Relaxed structures from a DFT study of the etch step (*N)2(*NH)SiH + HF(g) → (*N)2(*NH)SiF + H2(g) (HF replacing H) on β-Si3N4(0001) with 6.0 Si-H and 6.0 NH per nm²

They can include metastable forms, forms that only their symmetry keeps from distorting, and reference structures, such as a clean host or a free molecule. Many lattices were held, and may come from another functional. Learned potentials proposed many of the starting structures, and made any amorphous part.

A slab (1 F, 37 H, 60 N and 45 Si atoms), relaxed in r2SCAN+rVV10 with the first 60 atoms held:
143
Lattice="13.1581 0 0 -6.5791 11.3953 0 0 0 22.5" pbc="T T F"
H 10.907 0.976 6
H 6.859 1.361 6
H 1.971 1.461 6
H 4.328 4.775 6
H 0.28 5.159 6
H 8.55 5.26 6
H -2.251 8.573 6
H 6.859 8.958 6
H 1.971 9.058 6
H 4.546 1.866 6.36
H -0.657 2.727 6.36
H 9.269 3.005 6.359
H -2.033 5.664 6.36
H 5.922 6.525 6.36
H 2.689 6.803 6.359
H 4.546 9.463 6.36
H -0.657 10.323 6.36
H -3.89 10.602 6.359
N 8.772 0 7.197
Si 10.487 0.212 7.197
Si 7.731 1.379 7.197
Si 1.52 2.207 7.197
N -0.203 2.392 7.197
N 4.609 2.426 7.197
N 8.752 2.779 7.197
N 2.193 3.798 7.197
Si 3.908 4.011 7.197
Si 1.152 5.177 7.197
Si 8.099 6.006 7.197
N -1.97 6.225 7.197
N 6.376 6.191 7.197
N 2.173 6.577 7.197
N -4.386 7.597 7.197
Si -2.672 7.809 7.197
Si 7.731 8.975 7.197
Si 1.52 9.804 7.197
N -0.203 9.989 7.197
N 4.609 10.023 7.197
N -4.406 10.375 7.197
N 4.386 0 8.649
N 10.985 1.02 8.649
N 1.97 1.372 8.649
N 6.783 1.406 8.649
Si 5.059 1.591 8.649
Si -1.152 2.42 8.649
Si 9.251 3.586 8.649
N -2.193 3.799 8.649
N 4.406 4.818 8.649
N 0.203 5.205 8.649
N 8.549 5.171 8.649
Si -1.52 5.389 8.649
Si 5.427 6.218 8.649
Si 2.672 7.384 8.649
N 4.386 7.597 8.649
N -2.173 8.617 8.649
N 1.97 8.969 8.649
N 6.782 9.003 8.649
Si 5.059 9.188 8.649
Si -1.152 10.017 8.649
Si -3.908 11.183 8.649
N 8.772 0.001 10.108
Si 10.487 0.201 10.093
Si 7.739 1.386 10.094
Si 1.511 2.212 10.092
N -0.217 2.391 10.104
N 4.615 2.414 10.102
N 8.761 2.791 10.102
N 2.193 3.798 10.11
Si 3.91 4 10.093
Si 1.16 5.185 10.093
Si 8.089 6.01 10.093
N -1.963 6.212 10.102
N 6.362 6.189 10.102
N 2.181 6.59 10.103
N -4.385 7.597 10.106
Si -2.67 7.799 10.094
Si 7.739 8.982 10.093
Si 1.508 9.809 10.093
N -0.219 9.991 10.103
N 4.616 10.01 10.102
N -4.401 10.391 10.104
N 10.962 1.021 11.531
N 1.984 1.395 11.542
N 6.792 1.389 11.532
N 4.384 4.82 11.532
N 0.212 5.186 11.532
N 8.563 5.188 11.531
N -2.196 8.62 11.532
N 1.981 8.989 11.531
N 6.79 8.973 11.529
Si 5.077 1.593 11.568
Si -1.166 2.404 11.564
Si 9.242 3.601 11.566
Si -1.504 5.39 11.567
Si 5.419 6.204 11.566
Si 2.664 7.403 11.565
Si 5.078 9.186 11.566
Si -1.163 10.005 11.568
Si -3.915 11.194 11.571
N 4.385 0.004 11.675
N -2.193 3.799 11.68
N 4.385 7.596 11.677
N 8.701 2.741 12.95
N 6.434 6.158 12.949
N -1.974 6.292 12.949
N 4.606 10.089 12.948
N -4.461 10.33 12.944
Si 10.474 0.252 13.006
Si 7.7 1.35 13.007
Si 1.546 2.232 12.976
N -0.148 2.359 12.952
N 4.601 2.491 12.952
Si 3.9 4.052 13.005
Si 1.119 5.16 13.006
Si 8.139 5.992 13.006
N 2.118 6.549 12.95
Si -2.685 7.853 13.008
Si 7.701 8.941 13.003
Si 1.559 9.795 13.006
N -0.146 9.962 12.951
N 8.771 0.001 13.154
N 2.19 3.807 13.152
N 8.771 7.592 13.153
H 4.491 1.918 13.782
H -0.597 2.701 13.794
H 9.203 2.98 13.796
H -2.024 5.737 13.795
H 5.975 6.467 13.798
H 2.62 6.788 13.797
H 4.577 9.54 13.799
H -0.607 10.276 13.797
H -4.059 10.658 13.814
H 10.946 1.038 14.166
H 6.786 1.366 14.169
H 4.358 4.847 14.164
H 0.206 5.168 14.169
H 8.584 5.191 14.167
H -2.212 8.632 14.171
H 2.008 8.994 14.166
H 6.781 8.954 14.161
F 2.031 1.404 14.263
H 4.63 0.054 15.583
H 3.917 0.26 15.653

A slab (1 F, 37 H, 60 N and 45 Si atoms), relaxed in r2SCAN+rVV10 with the first 60 atoms held:
143
Lattice="13.1581 0 0 -6.5791 11.3953 0 0 0 22.5" pbc="T T F"
H 10.907 0.976 6
H 6.859 1.361 6
H 1.971 1.461 6
H 4.328 4.775 6
H 0.28 5.159 6
H 8.55 5.26 6
H -2.251 8.573 6
H 6.859 8.958 6
H 1.971 9.058 6
H 4.546 1.866 6.36
H -0.657 2.727 6.36
H 9.269 3.005 6.359
H -2.033 5.664 6.36
H 5.922 6.525 6.36
H 2.689 6.803 6.359
H 4.546 9.463 6.36
H -0.657 10.323 6.36
H -3.89 10.602 6.359
N 8.772 0 7.197
Si 10.487 0.212 7.197
Si 7.731 1.379 7.197
Si 1.52 2.207 7.197
N -0.203 2.392 7.197
N 4.609 2.426 7.197
N 8.752 2.779 7.197
N 2.193 3.798 7.197
Si 3.908 4.011 7.197
Si 1.152 5.177 7.197
Si 8.099 6.006 7.197
N -1.97 6.225 7.197
N 6.376 6.191 7.197
N 2.173 6.577 7.197
N -4.386 7.597 7.197
Si -2.672 7.809 7.197
Si 7.731 8.975 7.197
Si 1.52 9.804 7.197
N -0.203 9.989 7.197
N 4.609 10.023 7.197
N -4.406 10.375 7.197
N 4.386 0 8.649
N 10.985 1.02 8.649
N 1.97 1.372 8.649
N 6.783 1.406 8.649
Si 5.059 1.591 8.649
Si -1.152 2.42 8.649
Si 9.251 3.586 8.649
N -2.193 3.799 8.649
N 4.406 4.818 8.649
N 0.203 5.205 8.649
N 8.549 5.171 8.649
Si -1.52 5.389 8.649
Si 5.427 6.218 8.649
Si 2.672 7.384 8.649
N 4.386 7.597 8.649
N -2.173 8.617 8.649
N 1.97 8.969 8.649
N 6.782 9.003 8.649
Si 5.059 9.188 8.649
Si -1.152 10.017 8.649
Si -3.908 11.183 8.649
N 8.772 -0.001 10.109
Si 10.488 0.2 10.093
Si 7.74 1.384 10.094
Si 1.509 2.21 10.091
N -0.218 2.39 10.103
N 4.614 2.413 10.104
N 8.76 2.79 10.103
N 2.192 3.797 10.112
Si 3.909 4.001 10.094
Si 1.161 5.185 10.094
Si 8.089 6.011 10.093
N -1.962 6.211 10.103
N 6.361 6.192 10.103
N 2.182 6.59 10.104
N -4.386 7.598 10.11
Si -2.669 7.799 10.094
Si 7.74 8.984 10.094
Si 1.509 9.808 10.095
N -0.218 9.988 10.102
N 4.617 10.01 10.103
N -4.4 10.39 10.1
N 10.962 1.02 11.533
N 1.98 1.385 11.535
N 6.793 1.385 11.533
N 4.378 4.825 11.532
N 0.215 5.184 11.533
N 8.562 5.19 11.532
N -2.19 8.614 11.534
N 1.977 8.988 11.536
N 6.796 8.995 11.536
Si 5.078 1.588 11.566
Si -1.166 2.403 11.563
Si 9.241 3.602 11.566
Si -1.502 5.387 11.566
Si 5.418 6.205 11.567
Si 2.665 7.404 11.568
Si 5.079 9.191 11.569
Si -1.159 10.001 11.567
Si -3.91 11.19 11.567
N -2.193 3.798 11.677
N 4.388 7.6 11.68
N -2.192 11.393 11.665
N -0.148 2.366 12.95
N 4.606 2.489 12.949
N 8.699 2.743 12.949
N 6.435 6.163 12.949
Si 10.473 0.254 13.008
Si 7.702 1.349 13.007
Si 1.553 2.215 12.983
Si 3.905 4.049 13.007
Si 1.124 5.153 13.006
Si 8.141 5.996 13.006
N -1.971 6.284 12.952
N 2.123 6.542 12.952
Si -2.676 7.845 13.009
Si 7.709 8.947 13.007
Si 1.553 9.796 13.01
N -0.151 9.971 12.956
N 4.606 10.091 12.952
N -4.434 10.332 12.959
N 8.771 0 13.158
N 2.196 3.8 13.157
N -4.381 7.596 13.159
H -3.783 10.418 13.733
H 4.74 1.987 13.82
H -0.599 2.705 13.791
H 9.188 2.993 13.8
H -2.01 5.731 13.8
H 5.981 6.491 13.793
H 2.607 6.797 13.804
H 4.57 9.538 13.8
H -0.61 10.324 13.789
H 10.946 1.042 14.167
H 1.95 1.411 14.177
H 6.788 1.369 14.168
H 4.375 4.826 14.173
H 0.212 5.162 14.17
H 8.585 5.192 14.165
H -2.206 8.633 14.167
H 2.001 8.994 14.17
H 6.784 8.957 14.162
H 3.151 0.81 14.783
F 3.915 0.353 15.101
